Within r2SCAN+SOC, neutral $\mathrm{V_{Zr}}$ in ZrAsS (C2/m) (30-site supercell, all Δμ = 0 relative to the elemental phases) (remark: doubtful: it includes the strain energy of another functional's geometry) is found to have a formation energy of 6.51 eV. Within r²SCAN, $\mathrm{Cr_{Mo}}$ (site 1 of 2) in TaW$_{4}$Mo$_{3}$ (Pmmm) (substituted fraction x = 1/12) is found to have a density of states within about 0.4 eV of the Fermi level of 0.426 states/eV per atom.